First-principles data

crystal & system & theory & shortest S-F distance (center to ligand) [Å] & longest S-F distance (center to ligand) [Å] & smallest F-S-F angle [degrees] & largest F-S-F angle [degrees] \\
\hline
gaseous SF5⁺ & singlet, cation of: sulfur pentafluoride & ωB97X-D3(BJ) & 1.501 & 1.535 & 90 & 180 \\